DFT results

We ran r2SCAN+rVV10 shifted to the HSE06 gap on KLiCa₂Cl₆ (space group R3) and found that its onset of direct absorption at 1 per μm is 7.06 eV, its calculated onset above band gap is 0.04 eV, its onset of direct absorption at 10 per μm is 7.52 eV, its direct absorption at 589 nm is 0.00 per μm and its efficiency of an ideal solar cell 0.5 μm thick by direct absorption is 0.0 %. We ran r2SCAN+rVV10 on K3GdP2 (space group Ibam) and found that its energy above hull is 57 meV/atom, its cohesive energy is 3.14 eV/atom and its density is 2.71 g/cm³.